* amorphous In-Ga oxide (In:Ga = 1:2), O atom (bonded to 1 In and 2 Ga at 1.84 to 2.17 Å), defect-free, quenched sample 4: HSE06 on r²SCAN geometries (remark: such values missed their lab check; a learned potential made the glass) C_Q (e²qQ/h) of ¹⁷O 6.13 MHz
* Co in Fm3̄m, #225, pair of substitutional manganese (replacing cobalt) and interstitial oxygen atoms, 1.84 Å pair in a 108-site cell, 3 host atoms common to both first shells, O–Co coordination number 3: DFT-r2SCAN Mn magnetic moment 3.26 μB, O magnetic moment 0.08 μB
* AlPd in P2₁3, #198, (Nᵢ–Va_Al) defect complex: DFT-r2SCAN (remark: another form may be the real one) defect relaxation volume (216-site supercell) 0.4 Å³, distance from the point-defect atom to the closest aluminum atom 1.89 Å, offset of the N atom from the centre of the vacant lattice site 1.72 Å, QTAIM charge of the N defect atom -1.65 e
* Mo((CH3)3CN)2Cl2 adsorbed on Mo(110) precovered with 9.1 NH per nm², simulation cell of 1.75 nm² in the surface plane: rev-vdW-DF2 (remark: the layer rearranges into a higher form than its reference, and a lower one may exist; the layer has a lower arrangement that the search missed) longest Mo–Cl bond in the adsorbed species 2.68 Å
* gas-phase protolysis Co(EtCp)2 + HCOOH → Co(EtCp)(HCOO) + EtCpH, EtCpH: 1-ethylcyclopentadiene: transition-state theory with Eckart tunneling on r²SCAN-D4//ωB97X-D3(BJ) (remark: the same calculation in ωB97M-V missed its lab check on rates; needs a change of spin, so may be far slower; another path, which needs no crossing of spins, may set the rate) lg(k/cm³ molecule⁻¹ s⁻¹) for reaction on the quartet spin surface at 100 °C and p → ∞ -23.5, lg(k/cm³ molecule⁻¹ s⁻¹) for reaction on the quartet spin surface at 200 °C and p → ∞ -21.5, lg(k/cm³ molecule⁻¹ s⁻¹) for reaction on the quartet spin surface at 300 °C and p → ∞ -20.2, lg(k/cm³ molecule⁻¹ s⁻¹) for reaction on the quartet spin surface at 400 °C and p → ∞ -19.3
* quartz (SiO₂) in P3₂21, #154, (S_O–Zr_Si) defect complex, spin magnetic moments of 1 and 0 μB in charge states +3 and +2, respectively, metastable in charge state +2: HISS (remark: it has rearranged away from the named sites; an unsure charge correction; this method missed its lab check) triple donor level (+3/+2) above E_v 1.75 eV, triple donor level (+3/+2) below E_c 7.22 eV
* reaction Cu(Me-amd)* → Cu* + Me-amd* on Al-terminated θ-CuAl2(001) precovered with 15.7 Al per nm², 1.46 nm² cell, Me-amd: N,N'-dimethylacetamidinate: r²SCAN+rVV10//rev-vdW-DF2 (remark: the same calculation in rev-vdW-DF2 missed its lab check on clean surfaces' barriers; the surface itself rearranges; an adsorbed state may be short-lived) activation energy from the adsorbed reactant 0.51 eV
* ZnTe (F-43m) with Br on 1.56% of the Te sites (2.8×10²⁰ cm⁻³), periodic array of neutral dopants, at the undoped r2SCAN+rVV10 lattice, no spin-orbit coupling: DFT-r2SCAN (remark: not checked against measurements) CBM-referenced L-valley energy of the dopant-free host 0.355 eV, doping shift ΔE_L − ΔE_c of the CB valley at L relative to the band edge 0.104 eV
* Si2N2O in Cmc21, Al on Si's site next to P on Si's site, in its lowest form at each charge: HSEsol (remark: the pair may not be bound; not checked against measurements) transition level (0/-2) above E_v 5.43 eV, ∂(ε(0/-2) − E_VBM)/∂P 46 meV/GPa, rate of change with pressure of E_C − E_T for the (0/-2) level 13 meV/GPa
* SiC in P6₃mc, #186, Si-site Mg impurity at the basal 90° Shockley partial dislocation with C core, 4H polytype, Burgers vector 1/3⟨1-100⟩, line along ⟨11-20⟩, glide plane (0001), core structure: glide set, with the double-period reconstruction, one defect per 12.3 Å of line: DFT-r2SCAN (remark: not checked against measurements) (0/-1) transition level above the bulk valence band maximum for the defect at the dislocation core 0.91 eV, (-1/-2) transition level above the bulk valence band maximum for the defect at the dislocation core 1.24 eV, bulk defect level (+1/0) above E_v 0.06 eV, bulk defect level (0/-1) above E_v 0.43 eV, bulk defect level (-1/-2) above E_v 0.89 eV
* gaseous SnMe3(SMe), name: (methanethiolato)trimethyltin: binary-encounter-Bethe (BEB) theory on G0W0 levels//ωB97X-D3(BJ) (remark: not checked against measurements) k_iz (Maxwellian, T_e = 2 eV) 8.1e-16 m³/s, k_iz (Maxwellian, T_e = 3 eV) 5.9e-15 m³/s, k_iz (Maxwellian, T_e = 5 eV) 3.5e-14 m³/s, k_iz (Maxwellian, T_e = 10 eV) 1.7e-13 m³/s
* adsorbate-free Ag(111) surface, ordered monolayer of the phosphonic acid C6H2F5O3P (R-PO(OH)2 → RPO3H* + ½ H2, R = pentafluorophenyl): BEEF-vdW on rev-vdW-DF2 geometries (remark: this kind of calculation missed its lab check) surface coverage that minimizes the energy per molecule (out of 2.78, 3.47 and 3.97) 3.97 molecules/nm²
* the reaction CF2* → CF* + F* on Pt(111): rev-vdW-DF2 TS C···F distance (bond cleavage) 2.06 Å, abs(ν_imag) at the TS, rigid slab 240 cm⁻¹, total net Bader charge of the adsorbed species in the TS geometry -0.48 e, ZPE difference between transition state and initial state -0.05 eV
* zinc-blende InP in F-43m, N on P's site next to a vacancy of P, in its lowest form at each charge: DD-r²SCAN transition level (+3/+1) above E_v 0.21 eV, ∂(ε(+3/+1) − E_VBM)/∂P -109 meV/GPa, rate of change with pressure of E_C − E_T for the (+3/+1) level 197 meV/GPa
* (0001)-oriented beta-Si₃N₄ with surface concentrations of 6.0 NH₂/nm2 and 6.0 NH/nm2, reaction N-SiH2(NHtBu)* + N → N-SiH(NHtBu)* + NH (hydrogen abstraction by a radical; following N-H* + SiH2(NHtBu)2 → N-SiH2(NHtBu)* + tBuNH2; the grafted Si is bonded to one NH of the surface), periodic cell with a 1.50 nm² cross section: r²SCAN+rVV10 top of the slab's occupied states referenced to vacuum before the step -4.35 eV, vacuum-aligned lowest empty level of the slab before the surface reaction -0.59 eV, outward dipole moment of the cell at the transition state relative to the unreacted surface -0.11 e Å
* intermediate in the gas-phase ligand-exchange reaction Al(C₂H₅)₂F + Zn(C₂H₅)₂ → Al(C₂H₅)₃ + Zn(C₂H₅)F, singlet spin state, has both the bonds the reaction breaks and those it forms, lies off the path: ωB97X-D3(BJ) entropy minus the summed entropies of the isolated reactants, all at 1 bar and 298 K -196.1 J/(mol K), sum of Hirshfeld charges on the atoms of the first reactant -0.20 e
* HfZrO4 in Cmmm, interstitial Ar: DFT-HSE06 (remark: the carriers may be the host's own; a lower state may be missing; the guest may have taken a host atom's site; the host's gap may be too narrow; this method missed its lab check) transition level (+2/0) above E_v 1.81 eV, transition level (+2/0) below E_c 3.55 eV
* wurtzite ZnO in P63mc, vacancy of Zn next to interstitial H, net spin 1 μB at charge 0 and 0 μB at charge -1: DFT-HSE06 (remark: such values missed their lab check) effective vibrational energy ħΩ of the charge 0 state along the 0/-1 configuration coordinate 23 meV, reorganisation energy λ for q = -1, starting at the q = 0 equilibrium geometry 0.87 eV, Huang–Rhys factor S for relaxation in charge state -1 from the geometry of charge state 0 26, effective vibrational energy ħΩ of the charge -1 state along the 0/-1 configuration coordinate 29 meV, spectral width of the emission at T = 0 K (e⁻ capture, initial q = 0) 0.44 eV
* amorphous In-Ga-O with In:Ga = 3:1, Ga atom (neighbours O at 1.82, 1.82 and 1.95 Å; nearest metal In at 3.05 Å; 1.74 Å from the defect) with the most spin in its sphere at an O vacancy (charge +1; the missing O was bonded to 2 In and 1 Ga; nearest metals Ga at 1.7 Å, In at 2.3 Å, In at 2.4 Å, In at 3.1 Å and Ga at 3.5 Å): DFT-r2SCAN (remark: not checked against measurements; a learned potential made the glass; this method's Ga and In couplings were 30 to 70% too small in two measured radicals; the isotropic part lacks core polarization; this form is never the stable one in HSE06) isotropic hyperfine coupling a_iso of gallium-69 1716 MHz, ⁶⁹Ga hyperfine tensor eigenvalue closest to zero 1647 MHz, ⁶⁹Ga hyperfine coupling A_yy (intermediate-magnitude principal value) 1650 MHz, ⁶⁹Ga HFC tensor principal value of greatest magnitude 1852 MHz
* TiN(111), with a full layer of NH in the places of the next N, N atom (in F2HN, which has no bond to the surface; bonded to H and 2 F; donating an H bond to N) of reacted NF3 (split into F2HN (with H from the slab, with no bond to the surface) and F (on Ti)), coverage 1.08 per nm²: r²SCAN+rVV10 (remark: an idealized termination; other products may be lower) d_N-H 1.05 Å, shortest N–F bond length 1.41 Å, longest N–F bond length 1.42 Å, H···N distance of the donated hydrogen bond 1.94 Å, vertical offset Δz from the highest non-H atom of the pre-adsorption surface 2.8 Å
* one Cl atom on free-standing monolayer h-BN with a four-atom hole (one N and its three neighbours) whose 6 rim atoms each carry one H, at the transition state for passing through: r²SCAN+rVV10 distance along the surface normal from the sheet mid-plane 0.01 Å, AIM atomic charge q(Cl) -0.45 e, magnetic moment in the PAW sphere of Cl 0.34 μB, minimum interatomic distance d_min between guest chlorine and the sheet's hydrogen 2.01 Å, minimum interatomic distance d_min between guest chlorine and the sheet's nitrogen 2.56 Å, maximum displacement of the membrane atoms 0.59 Å
* hydroxyl-terminated α-Al₂O₃(0001) at a bridging OH coverage of 15.3 nm⁻², surface O atom (bonded to H and Al, and to Nb of the adsorbate; donating 2 H bonds to O; 0.2 Å above the adsorbate-free surface's top heavy atom) beside intact adsorbed Nb(OEt)5, surface concentration Γ = 0.73 nm⁻²: r²SCAN+rVV10 d_O-H 0.99 Å, d_O-Al 1.91 Å, O–Nb bond length to the adsorbate 2.23 Å, minimum d(H···A) for hydrogen bonds donated to O 1.94 Å
* TiAl3 in I4/mmm, Bi on Al's site, the lowest of the inequivalent sites: DFT-r2SCAN Bi magnetic moment 0 μB, relaxation volume ΔV_rel 11.0 Å³, shortest bismuth-aluminum distance 2.84 Å, shortest bismuth-titanium distance 2.89 Å
* amorphous indium gallium zinc oxide with an atomic ratio of In:Ga:Zn = 2:3:1, O atom (bonded to 1 In, 1 Ga and 2 Zn; 2.90 Å from the defect) at an O vacancy holding one H (charge +1; as H on metal; the missing O was bonded to 2 Ga and 1 Zn; nearest metals Ga at 1.7 Å, Zn at 2.2 Å, Ga at 2.2 Å, Zn at 2.8 Å and Ga at 3.2 Å): DFT-r2SCAN (remark: such values missed their lab check; a learned potential made the glass; includes a lasting rearrangement of the glass) C_Q (e²qQ/h) of ¹⁷O 3.16 MHz, η_Q 0.73
* HfSiO₄ in I4₁/amd, #141, (Al_Si–Y_Hf) defect complex, charge -1, spin 1/2, about Cs symmetry, nucleus: Hf with 8 O at 2.09 to 2.26 Å, 2.26 Å from the atom with the most spin: DFT-HSE06 integrated spin magnetization in the atom's Voronoi volume -0.011 electrons, p-projected spin magnetization within the atom's PAW sphere -0.001 electrons, integrated d spin density inside the atomic PAW sphere -0.011 electrons
* amorphous HfO2 with 6.7 OH per nm², reaction O-H* + AlMe2Cl → O-AlMeCl* + CH4 (first ligand exchange), 1.19 nm² cell: transition-state theory on rev-vdW-DF2//r²SCAN+rVV10 (remark: r2SCAN+rVV10 missed its lab check on barriers; one patch of a glass that a learned potential made; other bonds change too) base-10 logarithm of the forward reaction rate constant (s⁻¹) from the adsorbed complex at 100 °C 4.7, base-10 logarithm of the forward reaction rate constant (s⁻¹) from the adsorbed complex at 200 °C 6.4, base-10 logarithm of the forward reaction rate constant (s⁻¹) from the adsorbed complex at 300 °C 7.4, base-10 logarithm of the forward reaction rate constant (s⁻¹) from the adsorbed complex at 400 °C 8.2
* H₂ dissociation (H₂* → 2 H*) on Ru(0001) with 5.9 preadsorbed C₂H₅ per nm², simulation cell of 1.02 nm² in the surface plane: optB88-vdW//rev-vdW-DF2 (remark: the same calculation in rev-vdW-DF2 missed its lab check on clean surfaces' barriers; any barrier to entering the layer is left out; no saddle, as the path falls straight to the products) E_max of the proposed path vs. gas-phase reactant -0.05 eV
* a bilayer of H-WSeTe (Te-W-Se from the bottom) on H-WSeTe (Se-W-Te from the bottom) in AbA BcB stacking, sites lettered from the bottom, anions in capitals: r²SCAN+rVV10 (remark: not checked against measurements) interlayer charge transfer (electrons moved from the lower to the upper layer) 0.72 ×10¹² cm⁻²
* MoS₂ (monolayer), one impact of a neutral 25 eV Kr atom, normal incidence, impact parameters 1.44 Å and 1.89 Å to two topmost S atoms, T = 0 K, at maximum force on the projectile: PBEsol on r²SCAN geometries (remark: not checked against measurements; one trajectory, not a mean) relative potential energy (reference: substrate at rest, projectile far from the surface) 8.84 eV
* perovskite BaTiO3 with 3 La for Ba and 3 Al for Ti in 8 formula units, one quasi-random cell, stress-free, space group Cm, pseudocubic axes a ≤ b ≤ c: DFT-PBEsol (remark: not checked against measurements; includes local shifts around the defects) site-averaged Ti polar displacement δ_a 0.010 Å, b component of the average Ti polar displacement 0.007 Å, c component of the average Ti polar displacement 0.007 Å
* amorphous Ga-Zn-O with Ga:Zn = 1:5, Ga atom (bonded to 4 O; to 5 O without the defect; 2.47 Å from the defect) at an O vacancy with one H 2.6 Å away (charge -1; as H on metal; the missing O was bonded to 1 Ga and 2 Zn; the metals nearest to the vacant site are Zn at 1.4 Å, Zn at 1.5 Å, Zn at 1.8 Å, Ga at 2.5 Å and Zn at 2.9 Å): DFT-r2SCAN (remark: such values missed their lab check; a learned potential made the glass; it may ionize in a larger cell; metals trap two of the electrons, and in HSE06 such forms are almost never as stable as charge +1) nuclear quadrupole coupling constant C_Q of ⁷¹Ga 16.6 MHz, η_Q 0.57
* rhombohedral TiBaO₃, Auᵢ: DD-RSH-CAM (remark: this charge state isn't settled) shortest Au–O bond length, q = +4 1.97 Å, shortest Au–O bond length, q = +3 1.96 Å, shortest Au–O bond length, q = +1 1.94 Å